DFT results

crystal  case  theory  remark  +2/+1 CTL referenced to the 4H-SiC VBM [eV]
O vacancy near the SiO2 interface on the polar faces of 4H-SiC (model 3)  interface 2 between 4H-SiC (C face, (000-1)) and amorphous SiO2, 5.2 Å into the SiO2, 2 Si nearest neighbours  r2SCAN meta-GGA  one site in one model; a metastable level in HSE06; not converged with the cell's size; the same calculation in HSE06 missed its lab check  0.61